crystal; system; functional; remark; result
HfO2:Ba (Pca2₁, 3.12% cation-site substitution, 1.56% of O sites vacant for charge balance); on a (001) polar-phase template at -1% epitaxial strain, in its own energetically favored orientation, one Hf31BaO63 quasirandom configuration; r2SCAN+rVV10; -; "effective coordination number of Ba 6.9; mean bond length of Ba 2.581 Å; effective coordination number of Hf 6.7; mean bond length of Hf 2.121 Å; effective coordination number of O 3.3; mean bond length of O 2.121 Å"
HfNCl2* + H* -> HfNCl* + HCl* on Hf/N-terminated HfN (100); -; rev-vdW-DF2; "this method missed its lab check; the program warned about an electronic state; freeing the products takes more than this barrier; a much lower path may exist; only an estimate, as no saddle converged; a reactant or product has no intact minimum"; activation barrier from the separately adsorbed reactants 3.05 eV
sapphire (Al2O3); migration of the Ag interstitial, path: the lowest for long-range travel within one plane, charge +1; r2SCAN meta-GGA; not checked against measurements; migration barrier 1.50 eV
amorphous In-Ga oxide (In:Ga = 1:5); "H atom (neighbours Ga at 2.18 Å (which has 4 O); nearest O at 2.46 and 2.51 Å) with the most spin in its sphere at interstitial H (charge 0; as H on metal; nearest metals Ga at 2.2 Å, Ga at 2.9 Å, In at 3.1 Å, Ga at 3.3 Å and Ga at 3.3 Å)"; LAK on r2SCAN geometries; "a learned potential made the glass; the structure isn't a minimum in HSE06; this form is never the stable one in HSE06"; "isotropic ¹H hyperfine coupling 1327 MHz; principal ¹H hyperfine value (smallest in size) 1322 MHz; principal ¹H hyperfine value (middle in size) 1325 MHz; principal ¹H hyperfine value (largest in size) 1333 MHz"